CrPt6Bi (P4/mmm) by LDA (remark: doubtful: it includes the strain energy of another functional's geometry) => enthalpy of formation -0.05 eV per atom
Ta2MoCoIr2Si3 (Amm2) by r²SCAN-L => density of states within about 0.2 eV of the Fermi energy 0.790 states/eV per atom
ZrPt2Ni (I4/mmm) by PBEsol+DMFT => largest persistent d-electron local moment in the paramagnet 0.177 μ_B, largest instantaneous d-shell moment m_inst 1.013 μ_B, m*/m_band 1.324
K2TiN2 (P-3m1) by HSE06 => density of states within about 0.2 eV of the Fermi energy 0.351 states/eV per atom